Simulation summary

Formula & System & Theory & Remark & Result \\
\hline
a-SiO$_2$ (4.1 OH/nm²) & reaction O-H* + Ru(tmm)(CO)3 → O-Ru(CO)3(tmm·H)* (Ru(tmm)(CO)3 = tricarbonyl(trimethylenemethane)ruthenium) at a full inhibitor layer of trimethoxy(propyl)silane (bound by Si(nPr)(OMe)3 + H* → SiC5H13O2* + CH4O; 2.8 per nm²), less one molecule per cell,, 1.45 nm² of surface per supercell & rev-vdW-DF2//r2SCAN+rVV10 & not checked against measurements; an unconfirmed saddle; one patch of a glass that a learned potential made; the slab has a lower form & transition-state level, with the zero of energy at the separated reactants 0.83 eV; ΔE‡ (from the adsorbed state) 1.60 eV; shift of the transition-state energy by the inhibitor, inhibited less uninhibited surface, each at its best site 0.59 eV \\
clean Ru(0001) & reaction [C2H3O2]* + Ru(tmm)(CO)3 → [C2H3O2]Ru(tmm)(CO)2* + CO (Ru(tmm)(CO)3 = tricarbonyl(trimethylenemethane)ruthenium) at a full inhibitor layer of acetic acid (bound by AcOH → C2H3O2* + ½ H2; 7.6 per nm²), 1.57 nm² of surface per supercell & rev-vdW-DF2//r2SCAN+rVV10 & not checked against measurements; an unconfirmed saddle & transition-state level, with the zero of energy at the separated reactants 2.05 eV; ΔE‡ (from the adsorbed state) 2.35 eV \\
amorphous Al2O3 with 7.2 OH per nm² & reaction [C6H5N]H* + AlMe3 → [C6H5N]AlMe2* + CH4 (AlMe3 = trimethylaluminium) at a full inhibitor layer of aniline (bound by aniline + OH* → C6H6N* + H2O; 4.5 per nm²), less one molecule per cell,, 1.11 nm² cell & optB88-vdW//r2SCAN+rVV10 & not checked against measurements; one patch of a glass that a learned potential made; the slab has a lower form & transition-state level, with the zero of energy at the separated reactants -0.08 eV; ΔE‡ (from the adsorbed state) 1.00 eV; E(adsorbed products) − E(separated reactants) -1.33 eV; E(separated products) − E(separated reactants) -1.28 eV \\
a-Si$_3$N$_4$ with 4.3 NH$_2$/nm² and 4.3 NH/nm² & reaction [C4H8O]* + Mo(CO)6 → [C4H8O]Mo(CO)5* + CO at a full inhibitor layer of butanal (bound by butanal → C4H8O*; 0.9 per nm²), 1.16 nm² of surface per supercell & HSE06-D3(BJ)//r2SCAN+rVV10 & not checked against measurements; a higher saddle may lie on the way; from a constrained structure, not a true saddle; its edge-sharing tetrahedra may be unusually reactive; one patch of a glass that a learned potential made; the slab has a lower form & transition-state level, with the zero of energy at the separated reactants 1.97 eV; ΔE‡ (from the adsorbed state) 2.66 eV \\
clean W(110) & reaction MoCl5 → MoCl4* + Cl*, 1.13 nm² of surface per supercell & RPBE//r2SCAN+rVV10 & r2SCAN+rVV10 missed its lab check on barriers & transition-state level, with the zero of energy at the separated reactants -4.07 eV \\
a-Ta$_2$O$_5$ (4.7 OH/nm²) & reaction MoCl5 → MoCl4* + Cl* at a full inhibitor layer of acetylacetone (enol) (bound by Hacac + OH* → C5H7O2* + H2O; 3.1 per nm²), less one molecule per cell,, 1.27 nm² of surface per supercell & r2SCAN+rVV10 & not checked against measurements; from a constrained structure, not a true saddle; one patch of a glass that a learned potential made; the reference layer relaxed to a lower form; the slab has a lower form & transition-state level, with the zero of energy at the separated reactants -0.93 eV; ΔE‡ (from the adsorbed state) 0.50 eV \\
bare Cu(111) & reaction [C2H3O2]* + HfCl4 → Cl* + [C2H3O2]HfCl3* at a full inhibitor layer of acetic acid (bound by AcOH → C2H3O2* + ½ H2; 6.7 per nm²), less one molecule per cell,, 1.48 nm² cell & rev-vdW-DF2//r2SCAN+rVV10 & not checked against measurements; a higher saddle may lie on the way; from a constrained structure, not a true saddle & transition-state level, with the zero of energy at the separated reactants -1.32 eV; ΔE‡ (from the adsorbed state) 0.50 eV \\
clean Mo(110) & reaction GaCl3 → GaCl2* + Cl* at a full inhibitor layer of (dimethylamino)trimethylsilane (bound by SiMe3(NMe2) → SiC5H14N* + ½ H2; 2.0 per nm²), 1.54 nm² of surface per supercell & r2SCAN+rVV10 & not checked against measurements; a lower path may exist; the inhibitors move aside, over an unknown barrier; the top may be a constrained point on the way into the layer & transition-state level, with the zero of energy at the separated reactants -0.21 eV \\
a-HfO$_2$ (6.7 OH/nm²) & reaction O-H* + Hf(OtBu)4 → O-Hf(OtBu)3* + tBuOH (Hf(OtBu)4 = tetrakis(tert-butoxo)hafnium) at a full inhibitor layer of acetylacetone (enol) (bound by Hacac + OH* → C5H7O2* + H2O; 3.3 per nm²), 1.19 nm² of surface per supercell & rev-vdW-DF2//r2SCAN+rVV10 & not checked against measurements; from a constrained structure, not a true saddle; one patch of a glass that a learned potential made & transition-state level, with the zero of energy at the separated reactants 3.58 eV; shift of the transition-state energy by the inhibitor, inhibited less uninhibited surface, each at its best site 5.09 eV \\